compound  case  functional  remark  shortest bond from adsorbate C to surface Sr [Å]  shortest bond from adsorbate O to surface Sr [Å]  shortest bond from adsorbate C to surface O [Å]  largest change in C-O bond length on adsorption [Å]  largest change in C-C bond length on adsorption [Å]  largest change in C-H bond length on adsorption [Å]
acetic acid adsorbed on bare tetragonal SrTiO3(001), SrO-ended  not dissociated, surface concentration 0.83E14 cm-2  r²SCAN+rVV10  the real surface's reconstruction is left out; at best metastable, as a reacted form is lower in r2SCAN+rVV10  3.05  2.53  1.37  0.224  0.039  0.012